Calculated properties

formula & symmetry & system & functional & remark & result \\
\hline
TiMo$_{3}$N$_{4}$ & No. 187 & (0001) plane strained biaxially by -0.75% & DFT-PBE & - & a-axis lattice constant 2.835 Å; c-axis length 11.38 Å; density 8.209 g/cm3; average nearest-neighbor distance 2.144 Å; smallest first-neighbour distance of titanium 2.151 Å; maximum first-shell bond length around titanium 2.151 Å \\
Zn$_{6}$STe$_{5}$ & No. 8 & - & DFT (LDA) & - & electron effective mass 0.09 m_0 \\
Na$_{2}$HgO$_{2}$ & No. 139 & (001) plane strained biaxially by +2.4% & WC & doubtful & directionally averaged hole effective mass (harmonic mean) 1.847 m_0 \\
Pb$_{3}$Cr$_{2}$O$_{7}$ & No. 36 & - & DFT-r2SCAN & - & total magnetic moment per atom 0.00 μB/atom \\